Simulation summary

trigonal Sc<sub>3</sub>InGa<sub>2</sub>N<sub>6</sub> [P3m1]
functional: r²SCAN
effective mass of electrons: 0.38 mₑ